{"formula": "Mn₆Si₂B", "sg": "P6̄2m", "xc": "r2SCAN meta-GGA", "density ρ [g cm⁻³]": 6.53, "E_coh [eV atom⁻¹]": 4.09}
{"formula": "MgSb₂O₆", "sg": "P4₂/mnm", "case": "temperature: 300, grain: 100", "xc": "Boltzmann equation in PET-MAD, on a structure that the potential relaxed and DFT didn't", "MLIP-BTE ⟨κ_lat⟩ at 300 K [W/(m K)]": 27.51, "κph at 300 K along the most thermally conductive direction, from the BTE using a machine learning potential (MLP) [W/(m K)]": 30.02, "MLIP-BTE phonon thermal conductivity at 300 K, minimised over all directions [W/(m K)]": 26.25, "ratio of κL along the most conductive direction to that along the least conductive at 300 K (Boltzmann transport, ML interatomic potential)": 1.14, "isotopically pure mean κL at 300 K (MLIP, BTE) [W/(m K)]": 27.87, "phonon ⟨Γ/ω⟩ at 300 K (MLIP, BTE) [%]": 0.70}